Crystal  System  Functional  IAO partial charge of Cd [e]  avg. IAO charge on a bound H3SiO4 ligand [e]  Mean q_IAO per H₂O ligand [e]  Most positive IAO partial charge among the hydrogen atoms [e]
[Cd(H3SiO4)2(H2O)4] (solvent: water)  octahedral, singlet, ligand bound by 2 O, protonated at O ×6; ligand, in any protonation state: silicate  ωB97M-V/SMD//B3LYP-D4 with no outer waters  1.58  -0.88  0.04  0.430